According to r2SCAN, an O atom (bonded to 3 Ga; 3.60 Å from the defect) at an O vacancy (charge +2; the missing O was bonded to 3 In and 1 Ga; nearest metals Ga at 2.1 Å, In at 2.3 Å, In at 2.6 Å, In at 2.6 Å and Ga at 3.3 Å) in amorphous InGaZnO4 of low density (5.53 g/cm³) (remark: such values missed their lab check; a learned potential made the glass; includes a lasting rearrangement of the glass) has a quadrupole coupling C_Q of ¹⁷O of 4.51 MHz and a field-gradient asymmetry η of 0.66.